Simulation summary

AgMo6Se8 (R-3, No. 148) by DFT-r2SCAN → DOS at the Fermi level 0.68 per eV per atom